Simulation summary

crystal	space group	system	method	remark	result
amorphous In-Ga oxide (In:Ga = 1:5)	-	O atom (bonded to 3 Ga; 3.10 Å from the defect) at interstitial H (charge +1; as a hydroxyl; nearest metals Ga at 2.4 Å, Ga at 2.5 Å, In at 2.7 Å, Ga at 2.8 Å and Ga at 3.0 Å)	r2SCAN	such values missed their lab check; a learned potential made the glass	quadrupole coupling C_Q of ¹⁷O 5.94 MHz; field-gradient asymmetry η 0.42
the Σ11 (995)/(-3 -3 13)[1-10] asymmetric tilt grain boundary in fcc Cu	-	-	RPBE	the same calculation in r2SCAN missed its lab check; may depend on the cell's size	grain boundary energy 0.559 J/m²
NiAl(110) with 9.7 F per nm² on its terrace	-	etch step *AlF2 + *F → AlF3(g) (the Al is an adatom, and takes F from the terrace), simulation cell with a 0.92 nm² cross-section parallel to the surface	r2SCAN+rVV10	other bonds change too	Bader charge of the reacting Ni atom at the transition state -1.18 e; Bader charge of the reacting F atom at the transition state -0.89 e
TiO2 (rutile)	-	(110) film strained 25% of the way to the lattice of RhO2, space group Cmmm	LDA	not checked against measurements	calculated band gap 1.82 eV
bixbyite In2O3	Ia-3	N on O's site, charge +3, spin 1, about C1 symmetry, nucleus: In with 5 O at 2.09 to 2.19 Å, 3.43 Å from the atom with the most spin	DD-PBE0 on HSE06 geometries	-	quadrupole coupling eQVzz/h of ¹¹⁵In 307 MHz; net spin on the atom (in its Voronoi cell) 0.005 electrons
wurtzite AlN with Ca on 16.7% of the cation sites and Hf on 16.7% of the cation sites	-	(0001) film at -2% biaxial strain, one quasi-random Al32Ca8Hf8N48 cell	LDA	not checked against measurements	static permittivity perpendicular to c (at fixed strain) 10.02; static permittivity along c (at fixed strain) 12.00
the reaction AlClF* → AlCl* + F* on Al-terminated Al3Ti(110)	-	-	rev-vdW-DF2	this method puts whole depositions too far uphill	reaction energy (each species adsorbed separately) 0.49 eV
elementary step CCH2CH2C* → 2CH2C* on the Ir(111) surface	-	-	r2SCAN+rVV10//rev-vdW-DF2	the same calculation in rev-vdW-DF2 missed its lab check	activation barrier from the adsorbed reactant 1.64 eV
Br/Si(001)-(2×1)	-	reaction H(g) + Br* → HBr(g) (abstraction by a radical) at a surface Si atom, cell cross-section 2.36 nm² parallel to the surface	HSE06-D3(BJ)//r2SCAN+rVV10	r2SCAN+rVV10 missed its lab check on barriers	activation barrier (from the adsorbed state) 0.19 eV; transition-state energy (relative to the separated reactants) 0.15 eV; reverse barrier (from the adsorbed products) 0.74 eV; overall barrier (largest rise from any state to a later one, desorption included) 0.34 eV
Na–Zn pair (neutral atoms, isolated)	-	lowest state found, φ defined by V(r) = (Z_1Z_2e²/4πε_0r)φ(r)	scalar-relativistic r2SCAN	not checked against measurements	screening function (2.8 Å apart) -5.95e-05
F-terminated m-ZrO2(-111) (18.0 F nm⁻²)	-	reaction Zr* + F* + SiBr4(g) → ZrBr* + SiFBr3(g) at a top Zr atom (originally bonded to already come out onto the surface, 6.4 Å from its site, and has 6 F), rebuilt surface, 1.33 nm² simulation cell	rev-vdW-DF2//r2SCAN+rVV10	not checked against measurements; a state may be metastable; the surface has many rebuilt forms, and lower ones may exist; the surface is metastable, as it has a lower form	reaction energy of the ligand's uptake -0.22 eV
anatase TiO2 co-doped with 4 Ga and 4 Ta on Ti sites per 8 formula units	-	space group P2/c, lowest-energy configuration sampled, fully relaxed at zero pressure	r2SCAN+rVV10	not checked against measurements	mean bond length of Ga 1.981 Å; shortest bond of Ga 1.935 Å; effective coordination number of Ga 5.9; largest displacement of Ga from its ideal site 0.06 Å; mean bond length of Ta 1.973 Å; shortest bond of Ta 1.917 Å